[r2SCAN] SrLaAuSi3 (Fmmm), (110) surface: surface energy = 1.00 J/m^2
[r2SCAN+rVV10] Ru5Rh7 (Cmmm, orthorhombic): magnetic moment = 0.00 μB per atom
[PBEsol] Cu3Nb2O8 (P-1), (01-1) surface: ionization energy = 5.61 eV
[r2SCAN] Nb5Mo (C2/m, monoclinic): K0 = 187 GPa